DFT results

monoclinic HfO₂ (P2₁/c, #14), Mg incorporated on the Hf sublattice paired with Cu at an interstitial site, charge +2, spin 1/2, about C1 symmetry, nucleus: O with 1 Cu at 1.81 Å, 2 Hf at 2.17 to 2.27 Å and 1 Mg at 2.23 Å, 2.71 Å from the atom with the most spin
functional: HSE06
isotropic ¹⁷O hyperfine coupling a: -15.1 MHz
axial ¹⁷O hyperfine coupling b (A∥ = a + 2b): -8.20 MHz
quadrupole coupling eQVzz/h of ¹⁷O: -7.39 MHz
field-gradient asymmetry η: 0.12
net spin on the atom (in its Voronoi cell): 0.046 electrons
net s spin on the atom (in its PAW sphere): 0.002 electrons